crystal	system	theory	remark	result
amorphous GeSe	reaction Ge-Ge + H2O → Ge-OH + H-Ge of one molecule with one Ge-Ge bond, at one 2.65 Å bond picked for a low transition state, with the attacked Ge bonded to 2 Se and 2 Ge, and the leaving Ge to 2 Se and 2 Ge at angles of 99°, 108° and 140° to the bond, with the molecule beside it, before it reacts	r2SCAN+rVV10	a learned potential made the glass	attacked-Ge Bader charge 0.47 e; Bader charge q(Ge) of the leaving atom 0.40 e; Bader charge of the oxygen from the molecule -1.27 e; AIM charge on the hydrogen atom being transferred 0.60 e
amorphous GeO2	reaction Ge-O + NH3 → Ge-NH2 + H-O of one molecule with one Ge-O bond, at one 1.75 Å bond picked for a low transition state, with the attacked Ge bonded to 4 O, and the leaving O to 2 Ge at an angle of 160° to the bond, before the molecule comes	r2SCAN+rVV10	a learned potential made the glass	attacked-Ge Bader charge 2.52 e; Bader charge q(O) of the leaving atom -1.30 e